Calculated properties

compound & theory & remark & height of the gallium atom over the uppermost atoms of the pristine surface [Å] & Ga displacement from the ideal lattice site [Å] & Ga–Ti NN distance [Å] & AIM atomic charge q_Ga [e] & largest atomic displacement in the host lattice [Å] \\
\hline
single gallium atom substituted into the titanium lattice 2.2 Å beneath the (0001) face & rev-vdW-DF2 & magnetic, but relaxed without spin & -2.29 & 0.12 & 2.73 & -1.33 & 0.12 \\